Calculated properties

Formula, Symmetry, System, Functional, Remark, Result
"OH-covered monoclinic HfO2(-111) (2.3 terminal OH nm⁻², 2.3 bridging OH nm⁻²)", -, "band of the scissor of CH2 bonded to C and Si (one mode per cell) at the reacting site after the step O-H* + Si(nPr)Cl3 → O-Si(nPr)Cl2* + HCl, A_cell = 1.3 nm²", r2SCAN+rVV10, not checked against measurements; the product may have lower forms, infrared intensity per cell for polarization perpendicular to the surface 1.6 km/mol
h-BN, -, "defect pair of an oxygen-on-nitrogen substitution and a vacancy on the boron sublattice, at the measured lattice, charge -1, spin 1/2, about C2v symmetry, nucleus: N with 3 B at 1.44 to 1.49 Å, 2.47 Å from the atom with the most spin, mean of 2 alike", HSE06, -, isotropic ¹⁴N hfcc 8.29 MHz; nitrogen-14 anisotropic hyperfine parameter (A∥ − a)/2 1.30 MHz; ¹⁴N quadrupole coupling constant e²qQ/h -0.14 MHz; quadrupolar asymmetry parameter η_Q 0.79; ∫(ρ↑ − ρ↓) dV over the atom's Voronoi cell 0.021 electrons; s-projected spin magnetization within the atom's PAW sphere 0.003 electrons
vacancy on the C sublattice near the nitrided SiO2/4H-SiC interface on the polar faces, -, "3.2 Å into the 4H-SiC from interface 2, the C face, (000-1), of 4H-SiC against nitrided SiO2, at a site bonded to 4 Si, Fermi level at the VBM of 4H-SiC, against graphite", r²SCAN, one site in one model; includes a wider rearrangement of the stack; the carrier is trapped on other atoms nearby; involves a charge that breaks a bond of the interface's own; not checked against measurements, defect formation energy E_f for q = +1 2.24 eV; defect formation energy E_f for q = 0 3.14 eV
Si–N bond cleavage by HF together with H3O⁺ in the silicon nitride cluster model Si(NHSiH3)(OH)2-NHSiH3 in aqueous solution, -, "explicit solvation by 3 extra waters, 1 molar etchant in preassociated form, associative channel", LC-ωPBE-D3(BJ)/SMD//B3LYP-D4, "this method missed its lab check; no saddle was found, so a constrained structure stands in for it", Gibbs free energy change from the isolated reactants to transition state 3 (silicon–nitrogen bond scission) at 25 °C -9.0 kJ mol⁻¹
pseudomorphic Si0.5Ge0.5 on Si(001), -, Ge atom (bonded to 2 Si at 2.41 to 2.53 Å and 1 Ge at 2.45 Å; 2.1 Å from the defect's centre; 6.3 Å into the Si0.5Ge0.5 from the interface) at a Ge vacancy (charge 0; 7.8 Å into the Si0.5Ge0.5 from the interface) in a stack, r2SCAN ΔSCF on HSE06 geometries, atoms' shifts narrowly missed their lab check; one small model of the interface, Ge 2p binding energy shift with respect to the same atom without the defect -0.23 eV
"Si(100)-(2×1), with one Cl on each dimer atom", -, "etch step (*Si)SiCl3 + F(g) → *Si• + SiCl3F(g) (F• breaking the last Si-Si back bond; once the site has reacted with 2 Cl2), 1.18 nm² cell", RPBE//r2SCAN+rVV10, r2SCAN+rVV10 missed its lab check on barriers; includes the strain of a crowded layer; no saddle was found; semilocal DFT tends to lower or remove radicals' barriers, largest cumulative energy rise from any state to a later one on the reaction and desorption pathway 0.00 eV
cubic GaAs, No. 216, "Au substituting for Ga at the As core of a 90° Shockley partial, Burgers vector 1/6⟨112⟩, line along ⟨110⟩, glide plane (111), core structure: glide set, with the double-period reconstruction, one defect per 16.0 Å of line", dielectric-dependent r2SCAN hybrid on r2SCAN geometries, "the same calculation in r2SCAN missed its lab check in Si; includes the potential of a charged line, which depends on the cell", "defect–dislocation binding energy at midgap E_F, q = -2 at the core and q = -1 in the bulk, positive for attraction 1.27 eV"
Co(tmeda)Cl2* + B* -> Co(tmeda)Cl* + BCl* on the (0001) surface of cobalt, -, tmeda: tetramethylethylenediamine, harmonic transition-state theory on RPBE//rev-vdW-DF2, "a pose with a barely broken bond is lower; the path may not begin at the reactant's pose; only an estimate, as no saddle converged; further bonds break past the saddle", log10 of the backward rate constant in site⁻¹ s⁻¹ at 300 °C and unit coverages -0.9
alpha-Al2O3, R-3c, "Cr on Al's site, charge -2, spin 5/2, about C3 symmetry, nucleus: Al with 6 O at 1.80 to 2.10 Å, 2.87 Å from the atom with the most spin, mean of 3 alike", HSE06, the isotropic part lacks core polarization, a_iso(²⁷Al) 0.33 MHz; ²⁷Al dipolar hyperfine coupling b (A_∥ = a_iso + 2b) 0.78 MHz
reaction Ir(CH2CHCH2)(CO)3(g) + 19/4 O2(g) → Ir(s) + 6 CO2(g) + 2 H2(g) + 1/2 H2O(g), -, -, r2SCAN+rVV10//rev-vdW-DF2, "this method missed its lab check, putting depositions too far uphill", "electronic reaction energy ΔE_r -20.55 eV; Gibbs reaction energy at 200 °C, all gases at 1 bar each -21.92 eV; Gibbs reaction energy at 300 °C, all gases at 1 bar each -22.17 eV; Gibbs reaction energy at 400 °C, all gases at 1 bar each -22.42 eV"
HBr on fluorinated rutile GeO2(110) (5.6 terminal F and 5.6 bridging F per nm²), -, "coverage 0.93 × 10¹⁴ cm⁻², molecular state", RPBE-D3//r2SCAN+rVV10, not checked against measurements; depends on the slab's thickness, binding energy to the surface (negative if bound) -0.24 eV
the aqueous cleavage of the Si-N bond of Si(NH2)2(OH)-NHSiH3 (a cluster model of silicon nitride) by HF, -, "2 further explicit waters, etchant at 1 mol/L, an alternative to the lowest path found, associative path", DLPNO-CCSD(T)/CBS//B3LYP-D4 plus ωB97M-V/SMD solvation, this method missed its lab check; ωB97M-V's Si-N barriers are far below those from measured etch rates, Gibbs free energy barrier at 25 °C (largest rise from the reactants or any preceding minimum) 76.3 kJ mol⁻¹